r2SCAN predicts that a Mn2CaGe2(100) slab in I4/mmm (slab thickness = 7.9 Å) has a magnetic moment of 1.30 μB per atom. PBE+D3(BJ) gives a two-dimensional crystal of nickel selenide in P4/nmm (layer count 4) a mean distance to the nearest neighbour of 2.354 Å, a height between the outermost atoms of 18.57 Å and a mean spacing of the layers of 5.177 Å. r2SCAN predicts that the (10-10) surface of AgCu2 in P-3m1 (4.7 Å film) has a density of states within about 0.2 eV of the Fermi level of 0.384 states/eV per atom. r2SCAN gives a Va_{O}^{0} center (next to 3 V) in V3Al3C4O4 in Pm (vs. pure elements, 28 atoms/cell) (remark: doubtful: it includes the strain energy of another functional's geometry) a formation energy of 5.18 eV.